{"formula": "the reactant complex of the gas-phase reaction CH3C(O)OH + Si(OCH3)(OSiH3)3 → Si(OH)(OSiH3)3 + CH3OC(CH3)O", "case": "singlet; second reactant: a molecular model of a methoxy group; surface modeled: silica", "xc": "PW6B95-D3(BJ)//ωB97X-D3(BJ)", "remark": "not checked against measurements", "H − H(separated reactants) at 298 K [kJ mol⁻¹]": -44.5}
{"formula": "post-reaction complex in the gas-phase reaction of HfI4 with SiCl(OSiH3)3 to give HfClI3 and SiI(OSiH3)3", "case": "singlet; second reactant: a molecular model of a chloride; surface modeled: silica", "xc": "r2SCAN-D4//ωB97X-D3(BJ)", "remark": "not checked against measurements", "H − H(separated reactants) at 298 K [kJ mol⁻¹]": -6.3}
{"formula": "product complex of the gas-phase protolysis Ti(N(CH3)2)4 + CH3OH → Ti(N(CH3)2)3(CH3O) + HN(CH3)2", "case": "spin singlet", "xc": "ωB97M-V//ωB97X-D3(BJ)", "remark": "not checked against measurements", "H − H(separated reactants) at 298 K [kJ mol⁻¹]": -101.9}
{"formula": "post-reaction complex for the gas-phase ligand metathesis IrCl(CO)3 + Zn(C2H5)2 → Ir(C2H5)(CO)3 + Zn(C2H5)Cl", "case": "spin singlet", "xc": "ωB97M-V//ωB97X-D3(BJ)", "remark": "not checked against measurements", "H − H(separated reactants) at 298 K [kJ mol⁻¹]": -95.6}
{"formula": "the product complex of the gas-phase reaction MoH2Cp2 + Si(OSiH3)3 → MoHCp2 + SiH(OSiH3)3", "case": "doublet; second reactant: a molecular model of an E′ centre, which is a threefold Si with an unpaired electron; surface modeled: silica", "xc": "ωB97M-V//ωB97X-D3(BJ)", "remark": "not checked against measurements", "H − H(separated reactants) at 298 K [kJ mol⁻¹]": -166.6}
{"formula": "an intermediate of the gas-phase ligand exchange NbI5 + Al(CH3)3 → Nb(CH3)I4 + Al(CH3)2I", "case": "singlet, with both the old and the new bonds", "xc": "ωB97M-V//ωB97X-D3(BJ)", "remark": "not checked against measurements", "H − H(separated reactants) at 298 K [kJ mol⁻¹]": -57.4}
{"formula": "reactant complex of the gas-phase reaction CoCp(CO) + HOSiH2OSiH2OH → CoH(OSiH2OSiH2OH)Cp(CO)", "case": "triplet; second reactant: a molecular model of a pair of neighbouring silanols; surface modeled: silica", "xc": "ωB97M-V//ωB97X-D3(BJ)", "remark": "not checked against measurements", "H − H(separated reactants) at 298 K [kJ mol⁻¹]": -50.9}
{"formula": "product complex of the gas-phase ligand exchange Rh(acac)(cod) + Si2H6 → RhH(cod) + CH3C(O)CHC(CH3)OSiH2SiH3", "case": "singlet; acac: acetylacetonate, cod: 1,5-cyclooctadiene", "xc": "PW6B95-D3(BJ)//ωB97X-D3(BJ)", "remark": "not checked against measurements", "H − H(separated reactants) at 298 K [kJ mol⁻¹]": -41.4}